Computed values

crystal, space group, theory, result
Nb2Cs5S4Cl9, Immm, r2SCAN+rVV10, avg. on-site spring constant k of Cs 31 N/m; avg. on-site spring constant k of Nb 342 N/m; avg. on-site spring constant k of S 203 N/m; avg. on-site spring constant k of Cl 59 N/m
NiB2S4O16, C2/c, r2SCAN+U, avg. on-site spring constant k of Ni 185 N/m; avg. on-site spring constant k of B 472 N/m; avg. on-site spring constant k of S 1284 N/m; avg. on-site spring constant k of O 424 N/m